Computed values

C8H24Cl4N2Pb(110) surface (space group Cmc2_1), half a layer of H termination above H (out of 3 H), H (out of H2Cl), C, C (out of CCl), half a layer of H, H, half a layer of H, half a layer of H, C, Cl (out of CCl), C, H, HCl (out of H2Cl), 2 H (out of 3 H), half a layer of H and Pb, from the bulk band edges by r2SCAN+rVV10 -> electron affinity (EA) 2.24 eV
perovskite SrBiO3, neutral vacancy on the Bi sublattice (V_Bi), 2d site (0.5, 0, 0.5), under Bi-rich conditions by DFT-r2SCAN -> defect formation enthalpy ΔH_f 3.98 eV
Mn2Ge (space group P63/mmc), (0001) surface, ending in half a plane of Mn over MnGe and Mn by DFT-r2SCAN -> workfunction 3.79 eV
Fe1 Pd5(010) surface (space group Cmmm), 2 Pd termination above FePd by DFT-r2SCAN -> workfunction 4.80 eV
Sr4RhTaO8 (space group Cmmm), La on Sr's site, site 4i at 0 0.35 0 by r2SCAN with HSE06 band edges -> ZPL energy for hole capture by the 0 charge state 2.97 eV, Franck–Condon shift for hole capture at charge 0 1.24 eV, ⟨ħω⟩ (h⁺ capture, initial q = 0) 56 meV, Huang–Rhys factor (lower bound) for hole capture in the 0 charge state 22.4, classical NMP hole-capture barrier (initial charge state 0) 0.60 eV, emission peak energy for radiative hole capture in charge state 0 1.72 eV
B2 Cu2 S3 Se1 (space group C2), F at the Se position (F_Se) by r2SCAN with HSE06 band edges -> 300 K emission peak width (FWHM) for capture of a VBM hole by the 0 charge state 0.34 eV
Fe2 Mg1 O4(130) surface (space group Cmcm), O termination above Mg by r2SCAN+U -> E_SS − E_V (filled surface states) 0.11 eV, mean tensile surface stress (τ_11 + τ_22)/2 3.4 N/m
Tl3SbS3 (space group R3m), O on S's site, in the growth that favours it most by r2SCAN+rVV10 with HSE06 band edges -> formation energy E_f of the defect with charge +2 for a Fermi level at the top of the valence band 0.93 eV, formation energy E_f of the defect with charge 0 for a Fermi level at the top of the valence band 0.57 eV, formation energy E_f of the defect with charge -2 for a Fermi level at the top of the valence band 4.69 eV
Cr2 Ga1 O8 Rb1 (space group C2/m), O self-interstitial (O_i) by r2SCAN with HSE06 band edges (remark: further charges may be stable) -> no. of unpaired electrons for defect charge +1 1, no. of unpaired electrons for defect charge 0 0.00, no. of unpaired electrons for defect charge -1 1
Cu1 O3 Si1(001) surface (space group Pmma), O (out of SiO) termination above Si (out of SiO) and 2 O, from the bulk band edges by r2SCAN+rVV10 -> electron affinity (EA) 5.12 eV
Ca1 Ge2 Ir1 Mn1(103) surface (space group I-4m2), Mn termination above Ge by DFT-r2SCAN -> workfunction 3.63 eV
α-Al2O3 (space group R-3c), Ge at the Al position complexed with Si at the Al position (Ge_Al–Si_Al) by DFT-r2SCAN -> lowest total energy found for defects 3.85 Å apart minus that of the nearest pair in the +2 charge state -0.08 eV
Mg5 Rh6 Y1(001) surface (space group Cmmm), 3 Mg termination above 3 Rh by DFT-r2SCAN -> workfunction 3.06 eV
CoSn(BO3)2 (space group R-3), (01-12) surface, ending in half a plane of B2O2 over 2 O by r2SCAN+U -> specific surface energy 1.04 J/m²
Sr2MgWO6 (space group Fm-3m), (100) surface, ending in Sr2O2 over MgWO4, from the bulk band edges by DFT-HSE06 -> electron affinity (EA) 1.25 eV
D8m V5Si3(110) surface, half a layer of Si termination above 2 V by DFT-r2SCAN -> specific surface energy 2.78 J/m²
Cu1 Mg1 Ni4 (space group F-43m), neutral vacancy on the Cu sublattice (V_Cu), copper chemical potential at its upper limit by DFT-r2SCAN (remark: ends as Ni on Cu's site beside a vacancy of Ni) -> formation energy before relaxation 1.39 eV, net moment change 1.5 Bohr magnetons
Cd4 Se3 Te1 (space group R3m), Li at the Cd position (Li_Cd), crystallographic site 3a located at 0, 0, 0.75 by r2SCAN+rVV10 with HSE06 band edges -> (0/-) CTL above the VBM 0.09 eV, (0/-) CTL below the CBM 0.83 eV
C12H12Br2N2Zn(01-2) surface (space group P-1), Br termination above H by r2SCAN+rVV10 -> E_SS − E_V (filled surface states) 0.26 eV, mean tensile surface stress (τ_11 + τ_22)/2 0.2 N/m
Bi1.8Sb0.2Te3 (space group R-3m), random alloy by r2SCAN+rVV10 -> mean atomic volume 34.8 Å3/atom
As2 Ni1 Zr2(10-10) surface (space group P6_3/mmc), As (out of Zr2As) termination above 2 Zr (out of Zr2As) and Ni2As2 by DFT-r2SCAN -> change in distance of the outermost As atoms from the slab midplane on relaxation -0.07 angstrom
Ni3(O2)4 (space group R-3) by DFT-r2SCAN -> volume magnetization μ_0M 0.13 T, spin polarisation at the Fermi level 38 %
Al1 Nb1 O8 Sr4 (space group P2_1/c), Li at the Sr position (Li_Sr), site multiplicity 4, Wyckoff letter e, coordinates 0.21 0.22 0.55 by DFT-HSE06 (remark: further charges may be stable) -> (+/0) CTL above the VBM 0.08 eV, (+/0) CTL below the CBM 4.52 eV, (0/-) CTL above the VBM 0.81 eV, (0/-) CTL below the CBM 3.80 eV
RbNaZn2P2 (space group P-3m1), Na on Zn's site, in the growth that favours it most by r2SCAN with HSE06 band edges (remark: further charges may be stable) -> formation energy E_f of the defect with charge 0 for a Fermi level at the top of the valence band 1.38 eV, formation energy E_f of the defect with charge -1 for a Fermi level at the top of the valence band 2.07 eV